Relaxed structures from a DFT study of aniline adsorbed on Ge(111), with one H on each top Ge atom

They can include metastable forms and reference structures, such as a clean host or a free molecule. Learned potentials proposed many of the starting structures, and made any amorphous part.

A slab (C6Ge54H25N), relaxed in r2SCAN+rVV10 with the first 27 atoms held:
86
Lattice="11.9997 0 0 -5.9999 10.3921 0 0 0 31" pbc="T T F"
H 0 0 5
H 4 0 5
H 8 0 5
H -2 3.464 5
H 2 3.464 5
H 6 3.464 5
H -4 6.928 5
H 0 6.928 5
H 4 6.928 5
Ge 0 0 6.541
Ge 4 0 6.541
Ge 8 0 6.541
Ge -2 3.464 6.541
Ge 2 3.464 6.541
Ge 6 3.464 6.541
Ge -4 6.928 6.541
Ge 0 6.928 6.541
Ge 4 6.928 6.541
Ge 0 2.309 7.358
Ge 4 2.309 7.358
Ge 8 2.309 7.358
Ge -2 5.773 7.358
Ge 2 5.773 7.358
Ge 6 5.773 7.358
Ge -4 9.237 7.358
Ge 0 9.237 7.358
Ge 4 9.237 7.358
Ge 0.002 2.307 9.796
Ge 4.002 2.304 9.793
Ge 8.003 2.307 9.796
Ge -1.998 5.77 9.796
Ge 2.002 5.771 9.794
Ge 6.002 5.772 9.795
Ge -3.997 9.235 9.794
Ge 0.004 9.234 9.792
Ge 4.003 9.235 9.795
Ge 6.005 1.149 10.609
Ge 2.004 1.151 10.613
Ge 10.004 1.151 10.615
Ge 0.004 4.615 10.614
Ge 4.003 4.61 10.605
Ge 8.002 4.616 10.616
Ge -1.994 8.08 10.608
Ge 2.003 8.08 10.61
Ge 6.006 8.081 10.613
Ge 6.009 1.145 13.049
Ge 4.001 4.617 13.04
Ge -1.987 8.079 13.046
Ge 2.011 8.074 13.048
Ge 10.006 1.148 13.057
Ge 2.004 1.151 13.053
Ge 0.007 4.615 13.056
Ge 8.004 4.614 13.06
Ge 5.998 8.078 13.053
Ge -1.992 3.458 13.837
Ge 2.01 3.46 13.836
Ge 5.998 3.456 13.823
Ge -3.991 6.931 13.823
Ge 0.012 6.925 13.837
Ge 4.006 6.917 13.829
Ge -5.992 10.385 13.84
Ge -1.993 10.386 13.831
Ge 2.008 10.381 13.838
H 5.986 3.436 15.368
H -1.992 3.458 15.382
H 2.019 3.462 15.379
H -3.968 6.948 15.368
H 0.012 6.927 15.38
H 3.999 6.896 15.355
H -5.986 10.387 15.382
H -1.988 10.382 15.374
H 2.007 10.381 15.381
H 7.452 5.864 17.202
H 6.559 4.458 17.347
H 6.484 8.064 17.479
N 6.653 5.421 17.628
C 5.483 6.164 17.618
C 5.525 7.564 17.567
C 4.355 8.305 17.639
H 4.411 9.387 17.598
C 4.236 5.535 17.729
H 4.188 4.451 17.768
C 3.073 6.287 17.799
C 3.119 7.677 17.756
H 2.208 8.26 17.811
H 2.119 5.779 17.885

A slab (C6Ge54H25N), relaxed in r2SCAN+rVV10 with the first 27 atoms held:
86
Lattice="11.9997 0 0 -5.9999 10.3921 0 0 0 31" pbc="T T F"
H 0 0 5
H 4 0 5
H 8 0 5
H -2 3.464 5
H 2 3.464 5
H 6 3.464 5
H -4 6.928 5
H 0 6.928 5
H 4 6.928 5
Ge 0 0 6.541
Ge 4 0 6.541
Ge 8 0 6.541
Ge -2 3.464 6.541
Ge 2 3.464 6.541
Ge 6 3.464 6.541
Ge -4 6.928 6.541
Ge 0 6.928 6.541
Ge 4 6.928 6.541
Ge 0 2.309 7.358
Ge 4 2.309 7.358
Ge 8 2.309 7.358
Ge -2 5.773 7.358
Ge 2 5.773 7.358
Ge 6 5.773 7.358
Ge -4 9.237 7.358
Ge 0 9.237 7.358
Ge 4 9.237 7.358
Ge 0.003 2.304 9.79
Ge 4.003 2.308 9.796
Ge 8.002 2.309 9.795
Ge -1.998 5.774 9.794
Ge 2.002 5.774 9.794
Ge 6.003 5.772 9.795
Ge -3.996 9.236 9.793
Ge 0.002 9.235 9.796
Ge 4.001 9.235 9.794
Ge 2.004 1.153 10.611
Ge 6.004 1.152 10.614
Ge 10.004 1.152 10.608
Ge 0.004 4.611 10.597
Ge 4.003 4.618 10.613
Ge 8.004 4.617 10.614
Ge -1.998 8.082 10.615
Ge 2.005 8.082 10.617
Ge 6.005 8.082 10.609
Ge 10.005 1.153 13.047
Ge 0.002 4.617 13.028
Ge 6.011 8.082 13.048
Ge 2.009 1.151 13.051
Ge 6.006 1.151 13.055
Ge 4.005 4.616 13.055
Ge 8.008 4.618 13.055
Ge -1.99 8.078 13.055
Ge 1.995 8.079 13.059
Ge -1.988 3.462 13.83
Ge 1.998 3.464 13.825
Ge 6.008 3.461 13.836
Ge -3.99 6.927 13.839
Ge 0.002 6.911 13.826
Ge 4.008 6.931 13.824
Ge -5.993 10.39 13.83
Ge -1.992 10.387 13.838
Ge 2.01 10.39 13.836
H 4.002 0.009 15.38
H 8.028 0.016 15.378
H -1.975 3.464 15.373
H 1.991 3.466 15.371
H 6.007 3.46 15.379
H -3.994 6.927 15.382
H -0.002 6.851 15.351
H 4.03 6.936 15.37
H -5.992 10.387 15.374
H 0.223 9.772 17.221
H 3.224 6.203 17.331
H 2.283 8.426 17.327
C 0.153 8.705 17.403
C 1.316 7.951 17.459
H -1.998 8.701 17.521
H 2.308 4.83 17.613
C -1.093 8.109 17.569
C 1.254 6.569 17.684
N 2.413 5.817 17.787
C -1.157 6.738 17.797
C -0.002 5.973 17.854
H -2.119 6.254 17.926
H -0.063 4.903 18.028

A slab (C6Ge54H25N), relaxed in r2SCAN+rVV10 with the first 27 atoms held:
86
Lattice="11.9997 0 0 -5.9999 10.3921 0 0 0 31" pbc="T T F"
H 0 0 5
H 4 0 5
H 8 0 5
H -2 3.464 5
H 2 3.464 5
H 6 3.464 5
H -4 6.928 5
H 0 6.928 5
H 4 6.928 5
Ge 0 0 6.541
Ge 4 0 6.541
Ge 8 0 6.541
Ge -2 3.464 6.541
Ge 2 3.464 6.541
Ge 6 3.464 6.541
Ge -4 6.928 6.541
Ge 0 6.928 6.541
Ge 4 6.928 6.541
Ge 0 2.309 7.358
Ge 4 2.309 7.358
Ge 8 2.309 7.358
Ge -2 5.773 7.358
Ge 2 5.773 7.358
Ge 6 5.773 7.358
Ge -4 9.237 7.358
Ge 0 9.237 7.358
Ge 4 9.237 7.358
Ge 0.002 2.306 9.792
Ge 4.003 2.308 9.795
Ge 8.002 2.308 9.795
Ge -1.998 5.772 9.794
Ge 2.002 5.774 9.796
Ge 6.003 5.772 9.795
Ge -4 9.237 9.791
Ge 0.004 9.234 9.796
Ge 4 9.235 9.795
Ge 2.004 1.152 10.611
Ge 6.004 1.151 10.614
Ge 10.004 1.152 10.61
Ge 0.004 4.612 10.604
Ge 4.004 4.617 10.611
Ge 8.004 4.616 10.613
Ge -2.001 8.083 10.603
Ge 2.005 8.081 10.622
Ge 6.003 8.081 10.612
Ge 10.003 1.15 13.05
Ge 0.004 4.621 13.039
Ge -1.995 8.078 13.037
Ge 2.009 1.149 13.051
Ge 6.006 1.149 13.056
Ge 4.009 4.619 13.051
Ge 8.005 4.617 13.055
Ge 1.998 8.075 13.066
Ge 6.005 8.078 13.052
Ge -1.989 3.461 13.827
Ge 2.005 3.463 13.821
Ge 6.007 3.458 13.835
Ge -3.989 6.927 13.834
Ge -0.005 6.922 13.823
Ge 4.007 6.925 13.839
Ge -5.993 10.389 13.831
Ge -1.992 10.381 13.835
Ge 2.008 10.387 13.841
H -0.05 6.89 15.348
H 8.021 0.013 15.382
H -1.982 3.461 15.373
H 2.013 3.459 15.367
H 6.008 3.459 15.379
H -3.981 6.928 15.377
H 4.031 6.917 15.381
H -5.992 10.39 15.375
H -1.994 10.376 15.378
H 2.493 8.262 17.26
H 1.035 3.836 17.4
H 2.426 5.806 17.403
C 1.543 7.765 17.422
C 1.51 6.38 17.5
C 0.376 8.514 17.54
H 0.407 9.595 17.475
H -0.625 3.895 17.621
C 0.296 5.709 17.697
C -0.83 7.851 17.744
N 0.262 4.33 17.816
C -0.876 6.467 17.822
H -1.75 8.416 17.837
H -1.823 5.96 17.977

A slab (C6Ge54H25N), relaxed in r2SCAN+rVV10 with the first 27 atoms held:
86
Lattice="11.9997 0 0 -5.9999 10.3921 0 0 0 31" pbc="T T F"
H 0 0 5
H 4 0 5
H 8 0 5
H -2 3.464 5
H 2 3.464 5
H 6 3.464 5
H -4 6.928 5
H 0 6.928 5
H 4 6.928 5
Ge 0 0 6.541
Ge 4 0 6.541
Ge 8 0 6.541
Ge -2 3.464 6.541
Ge 2 3.464 6.541
Ge 6 3.464 6.541
Ge -4 6.928 6.541
Ge 0 6.928 6.541
Ge 4 6.928 6.541
Ge 0 2.309 7.358
Ge 4 2.309 7.358
Ge 8 2.309 7.358
Ge -2 5.773 7.358
Ge 2 5.773 7.358
Ge 6 5.773 7.358
Ge -4 9.237 7.358
Ge 0 9.237 7.358
Ge 4 9.237 7.358
Ge 0.003 2.308 9.796
Ge 4.003 2.305 9.792
Ge 8.004 2.307 9.796
Ge -1.996 5.771 9.796
Ge 2.003 5.773 9.795
Ge 6.003 5.772 9.794
Ge -3.995 9.237 9.793
Ge 0.005 9.235 9.793
Ge 4.003 9.235 9.795
Ge 2.005 1.152 10.612
Ge 6.005 1.151 10.61
Ge 10.005 1.151 10.614
Ge 0.006 4.617 10.614
Ge 4.004 4.611 10.603
Ge 8.004 4.616 10.613
Ge -1.994 8.08 10.611
Ge 2.003 8.081 10.615
Ge 6.008 8.082 10.607
Ge 4.004 4.619 13.037
Ge 6.002 8.079 13.043
Ge 6.01 1.148 13.05
Ge 10.007 1.149 13.056
Ge 2.005 1.152 13.053
Ge 0.009 4.616 13.056
Ge 8.006 4.615 13.056
Ge -1.989 8.079 13.051
Ge 2.013 8.076 13.055
Ge -1.991 3.459 13.836
Ge 2.013 3.462 13.834
Ge 6.001 3.46 13.824
Ge -3.994 6.929 13.826
Ge 0.012 6.925 13.84
Ge 4.013 6.919 13.821
Ge -5.991 10.384 13.836
Ge -1.992 10.388 13.832
Ge 2.009 10.384 13.839
H 4.033 6.891 15.346
H 8.006 -0.001 15.382
H -1.991 3.459 15.38
H 2.022 3.463 15.377
H 5.996 3.452 15.371
H -3.987 6.936 15.372
H 0.008 6.925 15.383
H -5.984 10.381 15.378
H -1.988 10.386 15.375
H 6.285 4.596 17.528
H 7.191 6.004 17.465
H 4.127 9.524 17.532
C 5.238 7.702 17.641
C 2.825 7.815 17.604
H 6.202 8.203 17.628
H 1.913 8.398 17.56
C 4.067 8.443 17.59
C 3.939 5.675 17.726
H 1.816 5.919 17.683
C 5.191 6.303 17.709
C 2.774 6.426 17.675
H 3.888 4.592 17.778
N 6.355 5.56 17.811
